DFT results

Ba2GaBi5 intermetallic (I4mm) by r²SCAN+rVV10 => electrons per atom (filled shells, Ba 5p) 6.0, band centre from the Fermi level (filled shells, Ba 5p) -14.09 eV, electrons per atom (filled shells, Ga 4s) 1.7, band centre from the Fermi level (filled shells, Ga 4s) -5.12 eV, electrons per atom (filled shells, Ga 4p) 1.9, electrons per atom (filled shells, Bi 6s) 1.9
rubidium yttrium protactinium telluride (Rb2Y2PaTe6) (C2/m) by r²SCAN+rVV10 => electrons per atom (filled shells, Te 5s) 1.7, band centre from the valence band top (filled shells, Te 5s) -10.81 eV, electrons per atom (filled shells, Te 5p) 4.7, band centre from the valence band top (filled shells, Te 5p) -2.42 eV
yttrium copper sulfide (Y2CuS4) (P21/m) by r²SCAN => electrons per atom (filled shells, Y 4d) 1.8, electrons per atom (filled shells, Cu 3d) 9.6, band centre from the Fermi level (filled shells, Cu 3d) -3.06 eV, electrons per atom (filled shells, S 3p) 4.7, band centre from the Fermi level (filled shells, S 3p) -3.75 eV
magnesium manganese vanadium oxide (MgMnV2O6) (Cm) by r²SCAN+U => electrons per atom (filled shells, Mn 3d) 5.2, band centre from the valence band top (filled shells, Mn 3d) -2.51 eV, electrons per atom (filled shells, V 3d) 3.0, band centre from the valence band top (filled shells, V 3d) -3.47 eV, electrons per atom (filled shells, O 2p) 5.0, band centre from the valence band top (filled shells, O 2p) -3.99 eV
Cs2RbSb2Cl9 (P-3m1) by r²SCAN+rVV10 => electrons per atom (filled shells, Sb 5p) 2.0, electrons per atom (filled shells, Cl 3p) 5.5, band centre from the valence band top (filled shells, Cl 3p) -3.01 eV
YScGa4 (Immm) by r²SCAN => electrons per atom (filled shells, Y 4d) 2.1, band centre from the Fermi level (filled shells, Y 4d) -2.21 eV, electrons per atom (filled shells, Sc 3d) 1.7, band centre from the Fermi level (filled shells, Sc 3d) -1.47 eV, electrons per atom (filled shells, Ga 4s) 0.9, band centre from the Fermi level (filled shells, Ga 4s) -7.40 eV
Ni14IrSn intermetallic (Amm2) by r²SCAN => electrons per atom (filled shells, Ni 3d) 8.8, band centre from the Fermi level (filled shells, Ni 3d) -2.21 eV, electrons per atom (filled shells, Ir 5d) 8.2, band centre from the Fermi level (filled shells, Ir 5d) -3.52 eV, electrons per atom (filled shells, Sn 5s) 1.4, band centre from the Fermi level (filled shells, Sn 5s) -9.33 eV
LaY4Sc (C2/m) by r²SCAN => electrons per atom (filled shells, La 5d) 2.7, band centre from the Fermi level (filled shells, La 5d) -1.00 eV, electrons per atom (filled shells, La 4f) 0.1, band centre from the Fermi level (filled shells, La 4f) -0.51 eV, electrons per atom (filled shells, Y 4d) 2.0, band centre from the Fermi level (filled shells, Y 4d) -0.88 eV
strontium copper plutonium oxide (SrCuPuO5) (C2/c) by r²SCAN+U => electrons per atom (filled shells, Cu 3d) 9.2, band centre from the valence band top (filled shells, Cu 3d) -2.15 eV, electrons per atom (filled shells, Pu 6d) 1.6, band centre from the valence band top (filled shells, Pu 6d) -4.03 eV, electrons per atom (filled shells, Pu 5f) 4.7, band centre from the valence band top (filled shells, Pu 5f) -2.16 eV
Ag2Se2O7 (C2/m) by r²SCAN => electrons per atom (filled shells, Ag 4d) 9.9, band centre from the valence band top (filled shells, Ag 4d) -1.30 eV, electrons per atom (filled shells, Se 4p) 1.4, band centre from the valence band top (filled shells, Se 4p) -6.73 eV, electrons per atom (filled shells, O 2p) 4.8, band centre from the valence band top (filled shells, O 2p) -3.95 eV
magnesium nickel copper germanide (Mg2NiCuGe2) (Ibam) by r²SCAN => electrons per atom (filled shells, Ge 4p) 3.8, band centre from the Fermi level (filled shells, Ge 4p) -3.19 eV
C17H13BF2N2O (P-1) by r²SCAN+rVV10 => electrons per atom (filled shells, C 2p) 2.8, band centre from the valence band top (filled shells, C 2p) -4.96 eV, electrons per atom (filled shells, H 1s) 0.7, band centre from the valence band top (filled shells, H 1s) -5.70 eV, electrons per atom (filled shells, B 2p) 1.0, band centre from the valence band top (filled shells, B 2p) -7.36 eV